DFT results

With PBE, we obtain for Li2TaNbO6 in C2 (remark: doubtful: it includes the strain energy of another functional's geometry) a mixing enthalpy with respect to C2/m LiNbO3 and C2/m LiTaO3 of 0.718 meV per atom.